DFT results

compound; symmetry; method; mean atomic volume [Å3/atom]
RuGaCl₆; R3̄; r2SCAN; 21